{"compound": "MgO", "space_group": "Fm-3m", "system": "Na on Mg's site next to a vacancy of Mg, charge +1, spin 2, about C2v symmetry, nucleus: Mg with 6 O at 2.00 to 2.23 Å, 4.7 Å from the atom with the most spin, mean of 2 alike", "method": "DFT-HSE06", "CQ(²⁵Mg) [MHz]": 5.20, "quadrupole asymmetry parameter": 0.20, "net unpaired spin inside the atomic Voronoi polyhedron [electrons]": 0.006, "l = 0 projected spin population in the atom's PAW sphere [electrons]": -0.002, "net p-electron spin within the atom's projector augmented-wave sphere [electrons]": 0.001, "integrated d spin density inside the atomic PAW sphere [electrons]": 0.002}